Calculated properties

At the DFT-PBEsol level, Pt₃Fe₄ in R3 shows a DOS near E_F (about ±0.2 eV) of 0.811 states/eV per atom, a spin polarization near the Fermi level of -35.35 %, a polycrystalline shear modulus in the Voigt-Reuss-Hill approximation of 74.74 GPa, a modulus of elasticity (Hill average) of 201.4 GPa, an elastic stiffness c11 of 358.6 GPa and an elastic stiffness c12 of 191.8 GPa.
According to DFT-PBEsol, Rh₄InAl₃ in P4/mmm has an enthalpy of formation of -0.87 eV atom⁻¹.
According to DFT-PBEsol, Mg₃Y₃PtCuAl in P6̄ has an a of 7.665 Å, a cell parameter along the c axis of 3.823 Å, a density ρ of 5.337 g/cm³ and a mean nearest-neighbour (NN) spacing of 2.798 Å.
At the DFT-PBEsol level, CaAgGe in P6₃/mmc shows a volume of 21.0 Å3/atom.